First-principles data

compound; space group; method; bulk modulus [GPa]
monoclinic ZrTi₃Si₄; Pm; GGA-PBEsol; 154
orthorhombic In₂Al₂PAs₃; Amm2; GGA-PBEsol; 67
orthorhombic FePt₂Ni; Pmmm; GGA-PBEsol; 240